- α-cristobalite SiO2(101) with 4.9 single silanols per nm² after addition of 0.6 HF per nm², recoil ejection of SiF from the surface, 27.94 eV of recoil energy imparted along the outward normal to the entire SiF moiety, attached via 3 Si–O bonds with its Si lying 3.13 Å beneath the topmost atom, 1.63 nm² simulation cell, 0 K, single run: r²SCAN molecular dynamics sphere-integrated magnetic moment on the SiF fragment after 5.08 fs 0.00 μB, sphere-integrated magnetic moment on the SiF fragment after 10.34 fs 0.00 μB, sphere-integrated magnetic moment on the SiF fragment after 16.95 fs 0.30 μB, sphere-integrated magnetic moment on the SiF fragment after 24.15 fs 0.25 μB, sphere-integrated magnetic moment on the SiF fragment after 32.2 fs 0.07 μB, sphere-integrated magnetic moment on the SiF fragment after 41.64 fs 0.01 μB